Computed values

cubic Sc6B2TlSn [Fm-3m] was studied in LDA (remark: doubtful: differences from other cells or methods may come from unequal k-meshes, smearings or other settings), where its maximum phonon frequency at Γ (simulation cell) equals 556.8 cm-1. A free-standing 2D crystal of Bi2Sb4Te5Se4 was studied in HSE06 (remark: doubtful), where its ionisation energy equals 5.61 eV. monoclinic Zn2InAlGa2O8 [Cm] was studied in MACE-MPA-0+D3(BJ) (machine-learned potential), where its GH equals 59.97 GPa, its E_Hill equals 161.1 GPa, its maximum phonon frequency at Γ (simulation cell) equals 678.1 cm-1 and its ΔH_mix relative to Zn2InAl3O8 (Cm) and Zn2InGa3O8 (Cm) equals -9.041 meV atom⁻¹. orthorhombic Mo2Se3Te [Pmc2_1] was studied in PBE, where its harmonic mean of the directional hole effective masses equals 1.080 m0. tetragonal WMoSi4 [I4_1/amd] was studied in MACE-MPA-0 (machine-learned potential), where its GH equals 188.3 GPa, its E_Hill equals 460.7 GPa, its single-crystal elastic constant C11 equals 582.7 GPa, its single-crystal elastic constant C12 equals 120.2 GPa, its single-crystal elastic constant C13 equals 129.3 GPa and its single-crystal elastic constant C33 equals 574.4 GPa. TiTaSi4 [F222] was studied in r2SCAN, where its a equals 4.787 angstrom, its lattice parameter b equals 8.299 angstrom and its c equals 8.588 angstrom. Within r2SCAN, orthorhombic Si4C3Ge [Pmm2] is found to have an a of 3.120 angstrom, a lattice parameter b of 6.750 angstrom and a c of 4.673 angstrom. Within PBEsol, a free-standing 2D crystal of hafnium(IV) sulfide is found to have an electron affinity χ of 5.18 eV. LiAg2 [P-3m1] was studied in PBE, where its bulk modulus B equals 60 GPa. Within SevenNet-0 (machine-learned potential), the neutral V_Ba defect in cubic perovskite barium zirconium oxide (35-atom cell, from the pure elements) is found to have an energy of formation of 7.77 eV. hexagonal trilithium bismuthide [P6_3/mmc] was studied in PBE, where its calculated band-gap energy equals 0.44 eV. Experiment gives Li3Bi (Fm-3m) a band gap of 0.7 eV (thermal gap). Within PBEsol, the MoAlB MAB phase(001) surface (7.7 Å film) is found to have a surface energy σ of 3.06 J m⁻². Within PBEsol, the B20 manganese silicide(001) surface [P2_13] (9.1 Å film) is found to have a DOS near EF (about ±0.2 eV) of 0.575 states/eV per atom, a spin polarisation near the Fermi level of -36.32 % and a max. atomic spin moment ms of 2.769 μB. Within PBEsol, trigonal NbAlMo [P3m1] is found to have an a of 4.504 angstrom, a c of 2.738 angstrom, a mass density of 7.452 g/cm3, a mean nearest-neighbor separation of 2.712 angstrom and a minimum nearest-neighbour distance of 2.699 angstrom. Within PBEsol, orthorhombic FeNiB [Fmmm] is found to have a net magnetic moment μ of 0.60 μB per atom. Within LDA, the tetragonal Zr2Rh(101) surface [I4/mcm] (10.5 Å film) is found to have a DOS near EF (about ±0.2 eV) of 1.293 states/eV per atom.